Calculated properties

formula & symmetry & system & theory & remark & computed band gap [eV] \\
\hline
MnNiSn & P6$_{3}$/mmc, No. 194 & - & HSE06 hybrid DFT & - & 0.0 \\
MgHg3Se3Te & Amm2 & - & DFT-LDA & - & 0.0 \\
HfZrMo$_{2}$O$_{10}$ & P-1, No. 2 & - & DD-RSH-CAM & - & 5.2 \\
AgNi$_{2}$VS$_{4}$ & P-42m, No. 111 & +2% (001) biaxial strain & r2SCAN meta-GGA & - & 0.0 \\
Mg$_{2}$Sn$_{2}$SiO$_{8}$ & C2/m, No. 12 & - & DFT (PBEsol) & - & 2.4 \\
Pb$_{2}$Y$_{2}$ZnW$_{2}$O$_{12}$ & R-3, No. 148 & +1% (0001) biaxial strain & HSE06 hybrid DFT & - & 3.7 \\
SnBr$_{2}$I$_{2}$ & C2/c, No. 15 & - & r2SCAN0 & - & 4.0 \\
CH4N2O & P21212 & at 0.5 GPa & HSE06+D3 & doubtful: it relaxed to a cell whose proportions differ from the given one's by over 8% & 7.1 \\
inverse perovskite Ti$_{3}$InN & - & -1.2% (111) biaxial strain & HSE06 hybrid DFT & - & 0.0 \\
In$_{3}$AlAs$_{4}$ & Cm, No. 8 & - & DFT (PBEsol) & doubtful: the gap is so narrow that the bands may be crossed or inverted & 0.1 \\
Ru$_{7}$Al$_{3}$ & C2/m, No. 12 & - & r2SCAN meta-GGA & - & 0.0 \\
InB$_{6}$N$_{4}$P$_{3}$ & Imm2, No. 44 & - & HSE06 hybrid DFT & - & 1.0 \\
TaRuAl & Amm2 & - & SCAN & - & 0.0 \\
Lu$_{2}$Cu$_{2}$SrPbS$_{6}$ & Amm2, No. 38 & - & HSE06 hybrid DFT & - & 2.6 \\
NbSi$_{3}$C$_{4}$ & R3m, No. 160 & - & HSE06 hybrid DFT & - & 0.0 \\
PtTi$_{2}$Se$_{2}$Te$_{4}$ & P-6m2, No. 187 & - & HSE06 hybrid DFT & - & 0.0 \\
sodium hexafluorotantalate (NaTaF$_{6}$) & P4$_{2}$/mcm, No. 132 & - & GLLB-SC & - & 10.0 \\
CrNi$_{2}$Al$_{3}$ & P4/mmm, No. 123 & -1% (001) biaxial strain & DFT (PBEsol) & not the ground state & 0.0 \\
RbGeO & I4/mmm, No. 139 & - & DFT-LDA & - & 0.0 \\
LiGeBiSe3 & P3m1 & P3m1 order with 50% unlike pairs & HSE06 hybrid DFT & - & 1.6 \\
Na2TiF6 & P-31m & - & HSE06 hybrid DFT & - & 7.1 \\
IrSnTe$_{4}$ & C2, No. 5 & - & HSE06 hybrid DFT & - & 0.0 \\
ScAgAlSn & Pmmm & - & DFT-LDA & - & 0.0 \\
InGa$_{5}$AsSb$_{5}$ & P3m1, No. 156 & uniaxial [0001] strain of +1.2% & PBEsol0 & - & 1.1 \\